Computed values

[r2SCAN meta-GGA] KPb2IrO6 [Pnnm]: avg. Bader charge (K) = 0.85 e, avg. Bader charge (Pb) = 1.62 e, avg. Bader charge (Ir) = 2.17 e, avg. Bader charge (O) = -1.04 e